Simulation summary

At the MACE-MPA-0 (machine-learned potential) level, tetragonal BaAgGa3 intermetallic (I4mm, #107) (+2.4% biaxial strain parallel to (001), zero out-of-plane strain) shows an energy relative to the unstrained cell of 7.180 meV/atom and a mean in-plane stress, positive in tension of 1.910 GPa.
At the PET-OMAD-S (machine-learned potential) level, cubic perovskite BaMoO3 (Pm-3m, #221) (under uniaxial strain of -3% in the [111] direction) shows an energy relative to the unstrained cell of 7.638 meV/atom and a uniaxial stress, positive in tension of -6.247 GPa.
According to PBEsol, Ba2LaNbO6 (R-3) (-0.8% biaxial strain in the (0001) plane) has an energy relative to the unstrained cell of 1.396 meV/atom and a mean in-plane stress, positive in tension of -1.751 GPa.
At the LDA level, monoclinic CsI2 (cesium iodide) (C2/m, #12) (+4.5% [010]/[100] shear strain) shows an energy relative to the unstrained cell of 0.847 meV/atom and a shear stress of 0.125 GPa.
According to r2SCAN, zinc-blende BP (F-43m) (-2% uniaxial strain along [110]) has an energy relative to the unstrained cell of 6.219 meV/atom and a uniaxial stress, positive in tension of -8.532 GPa.
According to PBEsol, rock-salt MgSe (Fm-3m, #225) (+5.4% [110]/[001] shear strain) has an energy relative to the unstrained cell of 7.946 meV/atom and a shear stress of 2.334 GPa.
At the LDA level, orthorhombic Ca2SnTe3 (calcium tin telluride) (Immm, #71) ([010] axis strained by +2%, remaining dimensions unchanged) shows an energy relative to the unstrained cell of 4.236 meV/atom and a uniaxial stress, positive in tension of 2.117 GPa.
At the AM05 level, rhombohedral MgCN2 (R-3m, #166) (+2.25% [11-20]/[1-100] shear strain) shows an energy relative to the unstrained cell of 0.890 meV/atom and a shear stress of 1.137 GPa.
According to PET-OMAD-S (machine-learned potential), rock-salt CdO (-0.75% (110) biaxial strain) has an energy relative to the unstrained cell of 0.906 meV/atom and a mean in-plane stress, positive in tension of -1.491 GPa.
According to MACE-MPA-0 (machine-learned potential), tetragonal WPtCd intermetallic (P4/nmm, #129) (-1.5% (001) biaxial strain) has an energy relative to the unstrained cell of 7.358 meV/atom and a mean in-plane stress, positive in tension of -4.789 GPa.
According to MACE-MPA-0 (machine-learned potential), monoclinic In2Ga2AsP2Sb (P2, #3) (+2% biaxial strain parallel to (100), zero out-of-plane strain) has an energy relative to the unstrained cell of 8.221 meV/atom and a mean in-plane stress, positive in tension of 2.379 GPa.
At the r2SCAN+D3(BJ) level, monoclinic BiSbSeTe2 (P2/m, #10) (under uniaxial strain of +1.5% in the [010] direction) shows an energy relative to the unstrained cell of 1.337 meV/atom and a uniaxial stress, positive in tension of 0.892 GPa.